First-principles data

Formula	Case	Functional	Remark	Bader charge on Al in the ground state [e]	Final-state partial charge on Al from Bader analysis, including the charge of the core hole [e]
amorphous Al2O3 with 7.2 OH per nm²	surface Al atom (bonded to 5 O, and to F of the adsorbate; 1.9 Å below the adsorbate-free surface's top heavy atom) beside intact adsorbed TiF4, coverage 0.90 per nm²	r2SCAN on r2SCAN+rVV10 geometries	one small patch, and a learned potential made the glass; the surface is metastable, as it has a lower form; partly dissociated, with a bond stretched by over 18%; a bond of the surface opens	2.52	2.99
bare AlN(10-10)	surface Al atom (bonded to 3 N, and to F of the adsorbate; 0.1 Å above the adsorbate-free surface's top heavy atom; one of 2 alike) beside reacted NF3 (split into N (on N) and 3 × F (on Al)), coverage 1.08 per nm²	r2SCAN on r2SCAN+rVV10 geometries	other products may be lower	2.44	2.79
clean NiAl(110) surface	surface Al atom (bonded to 6 Ni and 2 Al, and to Ga of the adsorbate; 0.2 Å above the adsorbate-free surface's top heavy atom) beside intact adsorbed GaEt3, adsorbed at a surface density of 1.08 × 10¹⁴ per cm²	r2SCAN on r2SCAN+rVV10 geometries	at best metastable, as a reacted form is lower	1.71	0.18